DFT results

1. α-Al2O3 [R-3c], Mn on Al's site, charge -1, spin 5/2, about C3 symmetry, nucleus: Al with 6 O at 1.85 to 1.99 Å, 3.41 Å from the atom with the most spin, mean of 3 alike: HSE06 quadrupole coupling eQVzz/h of ²⁷Al -5.44 MHz, field-gradient asymmetry η 0.29, net spin on the atom (in its Voronoi cell) 0.003 electrons, net s spin on the atom (in its PAW sphere) 0.001 electrons, net p spin on the atom (in its PAW sphere) 0.001 electrons, net d spin on the atom (in its PAW sphere) 0.001 electrons
2. wurtzite AlN [P63mc], B on Al's site next to Hf on Al's site, charge 0, spin 1/2, about C1 symmetry, nucleus: Al with 4 N at 1.89 to 1.90 Å, 5.33 Å from the atom with the most spin: HSE06 quadrupole coupling eQVzz/h of ²⁷Al 1.46 MHz, field-gradient asymmetry η 0.42, net spin on the atom (in its Voronoi cell) 0.011 electrons, net s spin on the atom (in its PAW sphere) 0.004 electrons, net p spin on the atom (in its PAW sphere) 0.004 electrons